* amorphous Ga-Zn-O with Ga:Zn = 1:1, O atom (bonded to 2 Ga and 2 Zn at 1.81 to 2.48 Å), pristine, quenched model 7: HSE06 on r2SCAN geometries (remark: such values missed their lab check; a learned potential made the glass) ¹⁷O quadrupolar coupling constant C_Q 4.46 MHz
* amorphous In-Ga-Zn oxide (In:Ga:Zn = 3:1:1), O atom (bonded to 2 In and 2 Zn; 2.97 Å from the defect) at an O vacancy (charge +2; the missing O was bonded to 3 In; nearest metals In at 2.4 Å, In at 2.5 Å, In at 3.0 Å, Zn at 3.1 Å and In at 3.2 Å): DFT (r2SCAN) (remark: such values missed their lab check; a learned potential made the glass) ¹⁷O quadrupolar coupling constant C_Q 2.58 MHz, EFG asymmetry parameter η 0.34
* amorphous In-Ga-Zn oxide (In:Ga:Zn = 1:1:2), O atom (bonded to 2 Ga; 3.14 Å from the defect) at an O vacancy holding one H (charge +1; as H on metal; the missing O was bonded to 1 In and 2 Zn; nearest metals Zn at 1.9 Å, Zn at 1.9 Å, In at 2.8 Å, Ga at 3.2 Å and Ga at 3.4 Å): HSE06 on r2SCAN geometries (remark: such values missed their lab check; a learned potential made the glass; the sign means little, as η is near 1) ¹⁷O quadrupolar coupling constant C_Q 4.81 MHz
* amorphous In-Zn-O with In:Zn = 1:5, O atom (bonded to 1 In and 3 Zn; 2.87 Å from the defect) at an O vacancy (charge +2; the missing O was bonded to 2 In and 2 Zn; nearest metals Zn at 2.0 Å, In at 2.4 Å, Zn at 2.6 Å, In at 2.9 Å and Zn at 3.3 Å): DFT (r2SCAN) (remark: such values missed their lab check; a learned potential made the glass) ¹⁷O quadrupolar coupling constant C_Q -3.08 MHz, EFG asymmetry parameter η 0.28